{"compound": "tetragonal W₅Si₃ (101)/B2 HoMg (111) stack", "method": "r²SCAN+rVV10", "ideal work of separation [J/m2]": 3.68, "shortest nearest-neighbour distance across the interface [angstrom]": 2.66, "ΔΦ (film relative to the substrate) [eV]": 1.86}
{"compound": "AlB2-type YSi₂ (112̄0) deposited on trigonal Nd₂O₂Se (0001)", "method": "r²SCAN+rVV10 with HSE06 band edges", "remark": "this method failed a lab check: a barrier's change between two metals on one substrate; 4f levels left out", "electron injection barrier [eV]": 0.66, "hole injection barrier [eV]": 2.32}
{"compound": "cubic GaSb (110)/cubic InAs (110) stack, coincidence cell 2", "method": "r²SCAN+rVV10", "work of separation W_sep [J/m2]": 0.80, "smallest atom-to-atom distance between the two slabs [angstrom]": 2.49, "interface dipole [eV]": 0.03}
{"compound": "CuAu(101) on WO3(001) (monoclinic tungsten trioxide structure)", "method": "r²SCAN+rVV10 with HSE06 band edges", "electron injection barrier [eV]": 0.35}